When orthorhombic C4H16Cl6N2Pt in Immm (ε_[100] = -0.8%, uniaxial) is calculated with mBEEF (remark: doubtful), the harmonic mean of the directional hole effective masses is 5.038 mₑ. We ran WC on monoclinic aluminum orthoniobate (remark: doubtful) and found that its harmonic mean of the directional hole effective masses is 3.024 mₑ. We ran MS1 on rhombohedral Sr3Bi2 (tristrontium dibismuthide) in R-3c and found that its harmonic mean of the directional hole effective masses is 0.300 mₑ. When Ag3TlTiS4 in P-43m is calculated with BLYP, the harmonic mean of the directional hole effective masses is 0.857 mₑ, the Voigt–Reuss–Hill shear modulus is 8.01 GPa, the Hill Young's modulus E_H is 21.85 GPa, the stiffness matrix element C11 is 44.79 GPa and the stiffness matrix element C12 is 17.96 GPa. When trigonal Sr2TeCl2 in P-3m1 (using the Ca2TeCl2 cell parameters) is calculated with HSE06+D3(BJ) (remark: doubtful), the harmonic mean of the directional hole effective masses is 0.657 mₑ. We ran r²SCAN+D4 on CCl3F3Si in C2/m (at 1 GPa) (remark: doubtful) and found that its harmonic mean of the directional hole effective masses is 2.294 mₑ. We ran DFT-r2SCAN on rhombohedral GaAl3BP5 in R3m and found that its harmonic mean of the directional hole effective masses is 0.314 mₑ. We ran DFT-r2SCAN on CsPbCoH6 in Cm (remark: doubtful) and found that its harmonic mean of the directional hole effective masses is 4.558 mₑ. We ran DFT-r2SCAN on orthorhombic NaB6C in Amm2 (ε_biax = +3% in the (001) plane, all other strains zero) (remark: doubtful) and found that its harmonic mean of the directional hole effective masses is 0.563 mₑ. When tetragonal CsRbPtH4 in I-4m2 is calculated with DFT-r2SCAN (remark: doubtful), the harmonic mean of the directional hole effective masses is 7.053 mₑ. We ran DFT-PBEsol on CsKReBr6 in F-43m (remark: not the ground state) and found that its harmonic mean of the directional hole effective masses is 1.782 mₑ, its Voigt–Reuss–Hill shear modulus is 6.66 GPa, its Hill Young's modulus E_H is 16.96 GPa, its stiffness matrix element C11 is 19.22 GPa, its stiffness matrix element C12 is 9.17 GPa and its stiffness matrix element C44 is 8.04 GPa. When rhombohedral ZnAl4As4Te in R3m is calculated with SG4, the harmonic mean of the directional hole effective masses is 0.281 mₑ.